Calculated properties

crystal  space group  theory  remark  result
CaY2Te3  P-3m1  r2SCAN+rVV10, from the optical spectrum  -  conduction-electron plasma energy 3.10 eV
TlGe2SbSe6  P1  r2SCAN+rVV10  -  ρ_calc 5.43 g/cm^3; cohesive energy (E_coh) 3.26 eV atom⁻¹
RbEuS2  R-3m  r²SCAN  the magnetic order is undecided  magnetic moment 1.50 μB/atom
RaSrHf2O6  Cmcm  PBEsol  -  low-frequency dielectric constant 53.2
KLuF4  Cmcm  r²SCAN  -  calculated bandgap energy 6.21 eV
LiBeBO3  P-1  r²SCAN  without LO-TO splitting  highest optical phonon frequency at Γ 1337 cm^-1
CuCdTeI  P3m1  HSE06  -  calculated smallest direct gap 1.93 eV; ρ_calc 5.49 g/cm^3; energy relative to competing phases 35 meV atom⁻¹
Zr2Pd2InSb  I-42d  HSE06  -  calculated bandgap energy 0.66 eV
KAlGe  P4/nmm  phonons alone in r2SCAN, at 300 K  -  electronic mean free path ℓ at T = 300 K calculated with r²SCAN 7.8 nm
KLiTe  P4/nmm  r²SCAN  -  E_form -1.27 eV atom⁻¹
SnWO4  Cc  a calculation of effective masses (r2SCAN on HSE06's structure, without spin-orbit coupling)  -  r2SCAN-calculated average m_h* 0.70 m_e; electron DOS mass 5.43 m_e; effective electron mass m_n* in the direction of lowest mass 0.80 m_e; splitting between the lowest and next conduction bands at the conduction band minimum 0.76 eV; hole DOS mass 0.82 m_e; smallest principal effective mass of holes 0.36 m_e
BaIn4Sn  P6/mmm  r²SCAN  -  E_form -0.33 eV atom⁻¹
MgSnSeBr2  Cmcm  r2SCAN+rVV10 with independent particles and HSE06's gap, at long wavelengths  -  static birefringence Δn (IPA) 0.086; static refractive index in the independent-particle approximation 2.31
CsAgSe  P4/nmm  HSE06+D3  -  magnetic moment 0.00 μB/atom
NbOBr3  Imm2  r2SCAN+D4  -  volume per atom 28.0 Å³ per atom
Li3NiIr3Si  R-3m  r²SCAN  -  calculated bandgap energy 0.00 eV